Computed values

[MACE-MPA-0 (machine-learned potential)] AgPtCu (space group P4/nmm): volume = 15.1 Å³ per atom
[PBEsol+DMFT] ScTi2N3 (space group P-3m1): largest lasting moment of a d shell in the paramagnet = 0.109 μB, largest instantaneous moment of a d shell = 1.407 μB, mass enhancement of the quasiparticles = 1.159
[GGA-PBEsol] Sn2SiGe3 (space group P3m1): lowest optical phonon at the zone centre (negative if imaginary) = 40.24 cm⁻¹
[TPSS] PdNiCuSi (space group I-4m2): density of states within about 0.2 eV of the Fermi level = 0.425 states/eV per atom, mean Fermi velocity = 6.138 10⁵ m/s
[HSE] K2AgNbO4 (space group I-4): computed band gap = 3.86 eV
[GGA-PBEsol] Rh2CoAl4 (space group R-3m): energy of formation = -0.75 eV per atom
[RS-DDH] LaTe2 (lanthanum ditelluride) (space group C2/m), uniaxial strain ε = +0.75% along [100]: computed smallest direct gap = 1.369 eV
[r²SCAN] ordered In0.2Ga0.8P0.6Sb0.4 (space group R3m): volume = 24.7 Å³ per atom
[PBE0-1/3] ordered Ba0.5Sr0.5Nb2O6 (space group P2/m): volume = 13.4 Å³ per atom
[r²SCAN+D3(BJ)] InGeAsS (space group P3m1): energy of formation = -0.37 eV per atom
[HSE] Ta2MoAu (space group Fm-3m): lowest optical phonon at the zone centre (negative if imaginary) = 118.2 cm⁻¹
[PBEsol+D3] Te4As3PCl4 (space group P3m1): energy of formation = -0.39 eV per atom
[HSE] HfNbRuN3 (space group P312): computed band gap = 0.00 eV
[GGA-PBEsol] NbNiCuAl (space group F-43m): bulk modulus = 184 GPa
[MACE-MPA-0 (machine-learned potential)] ordered ZnS0.4Te0.6 (space group I-4m2): shear modulus (Hill average) = 21.35 GPa, Young's modulus (Hill average) = 56.01 GPa, elastic constant C11 = 83.09 GPa, elastic constant C12 = 23.78 GPa, elastic constant C13 = 41.54 GPa, elastic constant C33 = 66.62 GPa
[PET-OMat-S (machine-learned potential)] InGaAsBi (space group P-4m2), fixed InGaAsSb cell: lowest optical phonon at the zone centre (negative if imaginary) = 28.87 cm⁻¹